| compound | symmetry | case | functional | remark | result | measured |
|---|---|---|---|---|---|---|
| ordered CdSe₀.₂Te₀.₈ | #8 | point defect Vac_Cd⁰ (site 3 of 5), 30-atom host supercell, chemical potentials taken from the elemental phases | DFT (PBEsol) | - | defect formation energy 2.71 eV | - |
| Ag2 Na1 S4 Sb1(100) surface | #121 | 9.1 Å thick | HSE06@PBE | - | calculated smallest direct gap 2.267 eV | - |
| Ce1 Te3 | #63 | - | PBE+D3(BJ) | - | spin polarisation near the Fermi level 82.11 %; largest spin moment on one atom 0.629 μB | - |
| In4AlP2As3 | Cm | - | DFT (PBEsol) | - | mean electron mass 0.03 m_e | - |
| O1 Sn1 | - | point defect In_Sn in a sheet, 5.56% In doping | DFT (PBEsol) | - | height between the outermost atoms 2.374 Å; mean distance from the doped site to its 4 nearest neighbours 2.211 Å; change in area per atom 0.507 % | - |
| ordered Cd₀.₅Hg₀.₅Te(112̄0) surface | #156 | 11.5 Å thick | DFT-LDA | - | calculated band gap 0.79 eV | - |
| ordered Ta₀.₅Nb₀.₅P(010) surface | #25 | 8.3 Å thick | r2SCAN meta-GGA | - | work function 4.70 eV | - |
| 3C-SiC | F-43m | (110) surface, 10.8 Å film, hydrogen-capped | AM05 | - | ionization energy 4.97 eV | - |
| rock-salt ZrN | #225 | - | DFT-LDA | - | density of states within about 0.2 eV of the Fermi level 0.334 states/eV per atom; mean Fermi velocity 10.19 10⁵ m/s | - |
| Ga1 Se2 Tl1(100) surface | #140 | 3.9 Å thick | DFT (PBE) | - | electron affinity 4.49 eV | - |
| rhombohedral Zr₃Rb₂OF₁₂ | R-3m, no. 166 | K substituting for Rb (site 3 of 3), 1 out of 4 | PBE0@PBE | - | calculated widest gap near the Fermi level 8.801 eV; calculated gap between filled and empty levels 8.801 eV | - |
| SrCO3 | Pnma | (110) surface, 11.2 Å film | PBE0@PBE | - | electron affinity 1.49 eV | - |
| Mo1 Ru1(112̄0) surface | #187 | 8.2 Å thick | DFT (PBEsol) | - | work function 4.26 eV | - |
| ordered K₀.₂₅Na₀.₇₅In₀.₅Al₀.₅ | #115 | - | PET-MAD-S 1.6 (machine-learned potential) | - | bulk modulus 27 GPa | - |
| MnP-type WP(100) surface | - | 11.4 Å thick | DFT (PBE) | - | surface energy 2.24 J/m2 | - |
| Mo1 N3 Ti1 Zr1 | #6 | - | vdW-DF-cx | doubtful: it includes the strain energy of another functional's geometry | energy of formation -1.45 eV/atom | - |
| CsCl-type AlIr | - | point defect Al_Ir⁰, periodic cell with 32 atoms | r2SCAN meta-GGA | - | mean outward shift of the defect site's first shell of neighbours 0.043 Å; largest shift of a host atom 0.050 Å | - |
| ordered Sn₀.₂₅Si₀.₇₅O₂ | #10 | point defect N_O (site 4 of 4), 6.25% N doping | HSE06@PBE | - | calculated gap between filled and empty levels 2.056 eV; net spin moment of the cell 1 μB; largest spin moment on one atom 0.278 μB | - |
| berndtite (SnS₂) | #164 | atomically thin sheet, N = 3 layers | revPBE | - | calculated band gap 1.53 eV | SnS2 (P-3m1): band gap = 2.27 eV (monolayer) |
| Mg1 O6 Re1 Sr2 | #225 | point defect S_O, 1 in every 24 substituted | SevenNet-l3i5 (machine-learned potential) | - | substitution energy 3.58 eV | - |
| CsNiCl3-type CsCdBr₃(101̄0) surface | - | 6.6 Å thick | r2SCAN meta-GGA | - | mean distance to the nearest neighbour 2.958 Å; distance between the film's outermost nuclei 4.365 Å; shortest distance between two atoms 2.761 Å | - |
| N3 W2 Zr1 | #36 | - | r2SCAN meta-GGA | - | density 12.83 g/cm³; mean distance to the nearest neighbour 2.189 Å; lattice constant a 2.951 Å; lattice constant b 15.04 Å; lattice constant c 5.845 Å; mean distance from W to its 6 nearest neighbours 2.228 Å | - |
| tetragonal LaOCl | P4/nmm | (100) surface, 10.3 Å film | SevenNet-l3i5+D3(BJ) (machine-learned potential) | - | surface energy 0.86 J/m2 | - |
| Al2 As2 Ga1 P1 | #119 | - | DFT (PBE) | - | energy of formation -0.48 eV/atom | - |
| Se2 Ti1 | - | point defect Hf_Ti in a sheet, 25% Hf doping | PBE+SOC | doubtful | density of states within about 0.4 eV of the Fermi level 0.234 states/eV per atom | - |
| epsilon-InSe | P-6m2 | neutral H interstitial, under -2% of biaxial strain in the (0001) plane, 32-atom cell | PBE+D3(BJ) | - | largest shift of a host atom 0.501 Å | - |
| Cl6 Ni1 Rb2 Zn1 | #164 | - | MACE-MPA-0+D3(BJ) (machine-learned potential) | - | bulk modulus 20 GPa | - |
| Ca1 Li1 Sb1 | #129 | +1% biaxial strain in the (001) plane, indexed on the ordered cell | DFT (PBEsol) | - | calculated widest gap near the Fermi level 0.722 eV; calculated gap between filled and empty levels 0.722 eV | - |
| orthorhombic GeS | - | atomically thin sheet, N = 2 layers | rev-vdW-DF2 | - | cleavage energy 0.52 J/m2 | - |
| F3 In1 | #167 | point defect Sn_In, 1 in every 8 substituted | DFT (PBE) | doubtful | net spin moment of the cell 0.407 μB; largest spin moment on one atom 0.140 μB | - |
| Na2BrCl | P4/mmm | (110) surface, 8.7 Å film | PBE+D3 | - | electron affinity 2.01 eV | - |
| B4 Fe1 Th1 | #65 | - | r2SCAN meta-GGA | - | net moment 0.32 μB/atom | - |